Task: estimate the HSEsol result for AlGaInTe₄ (space group No. 113) (P-4 order with 33% unlike pairs).
Answer: electronic DOS in a window of about ±0.4 eV centered on the Fermi energy 0.229 states/eV per atom

Q: What does LDA give for P₃Sb (space group No. 146)?
A: The calculated minimum direct band gap is 0.649 eV.

Q: What does GGA-PBEsol give for InSc₂Te (space group No. 166)?
A: The Debye temperature (elastic) is 262.0 K.

Task: estimate the optPBE-vdW result for CrNV₂ (space group No. 194) (on the lattice of Ti2CrN).
Answer: electronic DOS in a window of about ±0.2 eV centered on the Fermi energy 1.014 states/eV per atom, degree of spin polarisation around E_F -7.54 % and largest single-site spin moment (m_max) 2.395 μB

Q: What does HSE06+D3(BJ) give for C8H7BrO2 (space group P-1) (+1% biaxial strain in the (001) plane)?
A: The calculated minimum direct band gap is 3.436 eV.

Task: estimate the EAM (force field) result for MoNi5 (space group Cmmm).
Answer: bulk modulus 162 GPa

Task: estimate the GGA-PBEsol result for In5GaAlN7 (space group R3m).
Answer: volume 11.5 Å^3/atom

Q: What does r²SCAN give for ordered GeSe₀.₇₅Te₀.₂₅ (space group No. 6)?
A: The electron effective mass m* is 0.24 m_e.

Task: estimate the TASK result for ordered CuIn₀.₅Ga₀.₅S₂ (space group No. 121).
Answer: electron effective mass m* 0.20 m_e

Task: estimate the GGA-PBEsol result for Ba₂CrNbO₆ (space group No. 225) (+1.6% uniaxial strain along [111]) (remark: not the ground state).
Answer: volume 12.8 Å^3/atom

Task: estimate the r²SCAN result for Pt₃W (space group No. 123) (on the lattice of WNi3).
Answer: average nearest-neighbor distance ⟨d_NN⟩ 2.519 Å and ⟨d_NN⟩ (Pt site, 12-fold coordination) 2.567 Å

Q: What does mBEEF give for Sn6SiC (space group P3m1)?
A: The formation energy from the elements is 0.51 eV per atom.